Calculated properties

a C vacancy near the interface of SiO2 on the polar faces of 4H-SiC (model 3), 0.7 Å into the 4H-SiC from interface 2, the C face, (000-1), of 4H-SiC against SiO2, at a site bonded to 4 Si | HISS (remark: one site in one model; one charge is only metastable; the defect moves or rebonds away from this site; includes a wider rearrangement of the stack; the same calculation in HSE06 missed its lab check) | +1/0 CTL referenced to the 4H-SiC VBM: -0.48 eV | 0/-1 CTL referenced to the 4H-SiC VBM: 5.89 eV | 0/-2 CTL referenced to the 4H-SiC VBM: 4.66 eV